DFT results

ferroelectric orthorhombic HfO2, Ta at the Hf position next to Sr at the Hf position, charge 0, spin 1/2, about C1 symmetry, nucleus: Hf with 7 O at 2.01 to 2.31 Å, 2.08 Å from the atom with the most spin by PBEsol on HSE06 geometries (remark: this charge is never the stable one; the electron may be partly the host's own) -> net unpaired spin inside the atomic Voronoi polyhedron -0.007 electrons